First-principles data

Q: What does revTPSS give for an In dopant on a Si site (In_Si) (next to 4 Mo, 5 Si and 1 Ta) in orthorhombic TaWMo2Si8 (space group Pmmm) (6.25% In)?
A: The mean density of states in a window of roughly ±0.4 eV centred on EF is 0.252 states/eV per atom.

Task: estimate the DFT (PBE) result for an Ag dopant on a Mg site (Ag_Mg) in orthorhombic CaMgF4 (space group Cmmm) (1 in 4).
Answer: total spin moment per cell 1 μ_B and max. atomic spin moment ms 0.547 μ_B

Q: What does r2SCAN meta-GGA give for monoclinic ordered Ge4.5Si12.5P (space group Cm) (middle pair)?
A: The minimum P–P separation is 3.792 Å.

Q: What does r2SCAN meta-GGA give for Hf3Si3N8 (space group R3) (remark: doubtful: it includes the strain energy of another functional's geometry)?
A: The E_f is -1.3 eV/atom.

Task: estimate the SevenNet-l3i5 (machine-learned potential) result for a neutral Sr interstitial (Sr_i) in cubic SrBaNb2O6 (space group Fm-3m) (30-atom cell, from the pure elements).
Answer: E_f 5.3 eV

Q: What does DFT (PBE) give for the (10-11) facet of rhombohedral cobalt monoaluminide (CoAl) (space group R-3m) (9.3 Å film)?
A: The avg. NN distance rNN is 2.429 Å, the extent of the slab's atomic coordinates along the surface normal is 8.816 Å and the shortest interatomic contact is 2.402 Å.

Task: estimate the BLYP result for a (001)-oriented monoclinic Ni3Al4 surface (space group C2/m) (9.1 Å film).
Answer: work function Φ 3.8 eV

Q: What does WC give for monoclinic Ba2LaNbO6 (space group C2/m) (remark: doubtful: it includes the strain energy of another functional's geometry)?
A: The E_f is -3.2 eV/atom.

When ScN (Fm-3m) is measured, the formation enthalpy is -284.5 kJ/mol (single crystal, 298 K).
Task: estimate the DFT-LDA result for cubic scandium mononitride (remark: doubtful: it includes the strain energy of another functional's geometry).
Answer: E_f -2.3 eV/atom

Task: estimate the PBE+D3(BJ) result for a 2D form of monoclinic ordered In0.25Ga0.75Se (space group Cm) (1 layer) (remark: doubtful).
Answer: electron affinity χ 4.0 eV

Q: What does DFT-LDA give for neutral antisite Cd on the Mg sublattice (Cd_Mg) (site 2 of 3) in tetragonal Mg6CdZnO8 (space group P4/mmm) (32-atom cell)?
A: The calculated width of the largest electronic gap close to EF is 0.881 eV and the calculated HOMO-LUMO gap is 0.881 eV.

Task: estimate the DFT (PBE) result for a (11-20)-oriented hexagonal trinickel nitride surface (9.2 Å film).
Answer: avg. NN distance rNN 1.852 Å, extent of the slab's atomic coordinates along the surface normal 8.116 Å and shortest interatomic contact 1.792 Å